compound & symmetry & system & theory & remark & 3D percolation barrier for interstitial H migration [eV] \\
\hline
Rb$_{3}$Nb(O$_{2}$)$_{4}$ & I$\bar{4}$2m & - & r2SCAN (on a learned potential's structures, which DFT didn't relax again where its forces were small, with any size correction from that potential's own relaxations) & here with no correction for the supercell's size & 0.719 \\
LiGdP$_{4}$O$_{12}$ & C2/c & - & r2SCAN (on a learned potential's structures, which DFT didn't relax again where its forces were small, with any size correction from that potential's own relaxations) & - & 0.588 \\
Mn$_{3}$V$_{2}$O$_{8}$ & Cmce & - & r2SCAN+U (on a learned potential's structures, which DFT didn't relax again where its forces were small, with any size correction from that potential's own relaxations) & - & 0.938 \\
MgZn$_{3}$O$_{4}$ & Pmn2$_{1}$ & ion: H, by: interstitial, directions: 3 & r2SCAN (on a learned potential's structures, which DFT didn't relax again where its forces were small, with any size correction from that potential's own relaxations) & here with no correction for the supercell's size & 0.747 \\